First-principles data

r2SCAN meta-GGA run on HfZrSnN in P-6m2 finished: unscreened plasma energy of free electrons = 5.49 eV, least unscreened plasma energy over polarisations = 3.36 eV, lowest plasmon = 15.59 eV, sunlight absorbed by an opaque piece = 39 %, daylight through a 10 nm film = 22 %, width of hyperbolic range = 0.00 eV